DFT results

When the (10-10) surface of GaSiO3 (P-31m) (8.1 Å film) is calculated with HSEsol, the theoretical bandgap is 4.50 eV.
We ran DFT-r2SCAN on a neutral interstitial H atom (Hᵢ) in ScPbIO₆ (P312, trigonal) (27 atoms per supercell, pure elements as reference) (remark: doubtful) and found that its ΔE_f is -0.15 eV.
When ordered Ba₀.₂₅Ca₀.₇₅Se (Imma, orthorhombic) is calculated with DFT-r2SCAN, the formation energy is -2.27 eV atom⁻¹.
When Fe replacing Si (Fe_Si) in Sc₅Si₃ (P6₃/mcm, hexagonal) (on 1 of 12 sublattice sites) is calculated with DFT-PBEsol, the substitution energy is 2.47 eV.
We ran DFT-r2SCAN on Fe replacing Mn (Fe_Mn) in Cu₄MnTe₄ (I4̄2m, tetragonal) (on 1 of 4 sublattice sites) and found that its cell length a is 5.924 Å, its cell length c is 11.97 Å, its average distance from the dopant site to its 10 nearest neighbors is 2.800 Å and its relative change in mean atomic volume is -0.237 %.
We ran rev-vdW-DF2 on Au substituting for In in Nb3In (Pm-3n) (6.25% Au) and found that its density of states N(E) averaged over approximately E_F ± 0.4 eV is 1.254 states/eV per atom.
When a (112̄0)-oriented surface of 1T-PdSe₂ (5.6 Å thin film) is calculated with DFT-r2SCAN, the density of states N(E) averaged over approximately E_F ± 0.2 eV is 0.414 states/eV per atom.
We ran HSE06+D3(BJ) on a nanosheet of AsSeCl (P3m1, trigonal) (number of layers: 1) (remark: doubtful: it includes the strain energy of another functional's geometry) and found that its formation energy is -0.26 eV atom⁻¹.
When SrCaGaSi (Amm2, orthorhombic) is calculated with DFT-r2SCAN, the density of states N(E) averaged over approximately E_F ± 0.4 eV is 0.354 states/eV per atom.
We ran DFT-r2SCAN on Si replacing P (Si_P) in SrGeP₂O₈ (C2/c, monoclinic) (on 1 of 8 sublattice sites) and found that its total spin moment m_s of the cell is 1 Bohr magnetons and its highest spin moment of any atom is 0.541 Bohr magnetons.
We ran DFT-HSE06 on Ga₆Al₂P₂SiSb₅ (Amm2, orthorhombic) (widely separated impurity pair) and found that its theoretical largest E_g near the Fermi energy is 0.601 eV and its theoretical occupied-unoccupied gap is 0.000 eV.
When Bi replacing Te (Bi_Te) in RhGeTe (Pbca, orthorhombic) (on 1 of 8 sublattice sites) is calculated with optB88-vdW, the theoretical occupied-unoccupied gap is 0.000 eV.
We ran DFT-HSE06 on FrNaS (Cmcm) and found that its theoretical bandgap is 2.18 eV.
We ran r2SCAN+SOC on Ge replacing Cu (Ge_Cu) in Cu₃Sn (P6₃/mmc, hexagonal) (on 1 of 18 sublattice sites) and found that its density of states N(E) averaged over approximately E_F ± 0.4 eV is 0.250 states/eV per atom.
When a (1 0 1)-oriented surface of Ta₃B₂ (P4/mbm, tetragonal) (5.8 Å thin film) is calculated with DFT-PBEsol, the surface formation energy is 3.94 J/m^2.
When a (0001)-oriented surface of Pd₃In (P6₃/mmc, hexagonal) (9.1 Å thin film) is calculated with rVV10, the electron work function is 5.08 eV.
We ran DFT-PBEsol on a (1 0 0)-oriented surface of Sr₃Ga₄ (Immm, orthorhombic) (6.4 Å thin film) and found that its electron work function is 2.90 eV.
We ran DFT-PBEsol on LaHfAu₂Ga₂ (Amm2, orthorhombic) and found that its density of states N(E) averaged over approximately E_F ± 0.4 eV is 0.612 states/eV per atom.
We ran WC on In replacing Mg (In_Mg) in CaMgLaAg (P4mm, tetragonal) (on 1 of 8 sublattice sites) and found that its density of states N(E) averaged over approximately E_F ± 0.4 eV is 0.867 states/eV per atom.
We ran DFT-PBEsol on a (0 0 1)-oriented surface of pyrite-type PtO₂ (7.4 Å thin film) and found that its surface formation energy is 1.58 J/m^2.
When a film, in (101̄0) orientation, of Rb₂AgRhCl₆ (slab thickness of about 12 Å, indexed in the ordered cell, Rb atoms nearest the surface replaced with Cs) is calculated with DFT-r2SCAN, the theoretical bandgap is 1.73 eV.
When Sb replacing Si (Sb_Si) in ThSiSe (I4/mmm, tetragonal) (on 1 of 10 sublattice sites) is calculated with r2SCAN+rVV10, the density of states N(E) averaged over approximately E_F ± 0.4 eV is 0.203 states/eV per atom.
When the (110) surface of Ba2SrCl6 (Immm) (8.2 Å film) is calculated with HISS (remark: doubtful: it includes the strain energy of another functional's geometry), the surface formation energy is 0.19 J/m^2.
We ran DFT-r2SCAN on a (0001)-oriented surface of IrPd₃As₈ (R3̄, rhombohedral) (10.4 Å thin film) and found that its average nearest-neighbor distance ⟨d_NN⟩ is 2.459 Å, its height difference between the highest and lowest nuclei in the film is 8.831 Å and its minimum interatomic distance is 2.434 Å.
We ran DFT-HSE06 on a (1 0 0)-oriented surface of CuZn₂Al (Pmmn, orthorhombic) (6.4 Å thin film) (remark: doubtful: it includes the strain energy of another functional's geometry) and found that its surface formation energy is 0.68 J/m^2.
We ran r2SCAN+D3(BJ)-ATM on a neutral Hf-on-Al antisite (Hf_Al) in HfAuAl (F4̄3m, cubic) (calculated in a cell of 48 atoms) and found that its total spin moment m_s of the cell is 1 Bohr magnetons and its highest spin moment of any atom is 0.398 Bohr magnetons.
We ran DFT-r2SCAN on NiPd₃Cu₂Sn₂ (Pmmm, orthorhombic) and found that its theoretical bandgap is 0.00 eV.
We ran DFT-HSE06 on a (1 0 0)-oriented surface of K₃F₂Br (Immm, orthorhombic) (10.7 Å thin film) and found that its average nearest-neighbor distance ⟨d_NN⟩ is 2.671 Å, its height difference between the highest and lowest nuclei in the film is 9.004 Å and its minimum interatomic distance is 2.486 Å.
We ran DFT-PBEsol on a (0 1 0)-oriented surface of YTaN₂O (Pmc2₁, orthorhombic) (10.9 Å thin film) and found that its surface formation energy is 1.15 J/m^2.
We ran DFT-PBEsol on Nb₂CoIr₅ (I4/mmm, tetragonal) and found that its density of states N(E) averaged over approximately E_F ± 0.4 eV is 0.544 states/eV per atom, its frequency of the highest optical mode at Γ in the computed cell is 225.9 cm^-1 and its energy of mixing ΔE_mix (reference states: NbIr₃ and NbCo₃, both in space group Pm3̄m) is 13.89 meV/atom.
We ran PET-OMat-S (machine-learned potential) on YbNi₂Ge₂ (I4/mmm, tetragonal) and found that its atomic volume is 15.8 Å³ per atom.
When a (1 1 0)-oriented surface of CoNi₂Cu (P4/mmm, tetragonal) (5.2 Å thin film) is calculated with PET-OMat-S (machine-learned potential), the surface formation energy is 2.31 J/m^2.